- 4H-SiC, silicon–carbon divacancy, 4H polytype, charge 0, spin 1, on the hexagonal site of Si and the quasi-cubic site of C, about Cs symmetry, nucleus: Si with 4 C at 1.83 to 1.91 Å, 1.83 Å from the atom with the most spin, mean of 2 alike, the highest in isotropic coupling's size of 3 such: DFT-HSE06 (remark: the ground state is unsure; the isotropic part lacks core polarization) ²⁹Si principal hyperfine coupling constant (smallest in magnitude) 11.8 MHz, median-magnitude eigenvalue of A(²⁹Si) 12.6 MHz, silicon-29 hyperfine interaction along the principal axis of strongest coupling 13.0 MHz